DFT results

When the initial uptake of WF6 after the inhibitor aniline (100 Pa; a layer with a one-molecule gap in each cell wherever it stays) on bare TiN(100) versus amorphous Al2O3 with 7.2 OH per nm² (precursor supplied at 10 Pa) is calculated with transition-state theory on rev-vdW-DF2//r²SCAN+rVV10 (no better than guessing on published processes) (remark: this method missed its lab check on sticking probabilities; first steps on ideal surfaces, not a film's selectivity; one patch of a glass that a learned potential made; the limits are for a further step that takes 1 s or no time; the slab has a lower form; this approach missed its lab check on selectivity; uptake on TiN(100) is rough), the lower limit of log10 of the uptake rate on TiN(100) over that on Al2O3 (250 °C) is -2.0 and the upper limit of log10 of the uptake rate on TiN(100) over that on Al2O3 (250 °C) is -1.0.